clean TiN(100), full inhibitor layer of acetone (bound by acetone → C3H5O* + ½ H2), supercell area 1.78 nm², surface density 3.4 molecules per nm² by r2SCAN+rVV10 → vacuum level relative to the Fermi level, E_vac − E_F 3.29 eV
distorted bare cubic TaN(100) surface, full inhibitor layer of butylphosphonic acid (bound by BuPO3H2 → PC4H10O3* + ½ H2), supercell area 1.54 nm², surface density 5.2 molecules per nm² by r2SCAN+rVV10 (remark: its electronic state is in doubt; r2SCAN+rVV10's magnetism here may be an artefact) → vacuum level relative to the Fermi level, E_vac − E_F 2.48 eV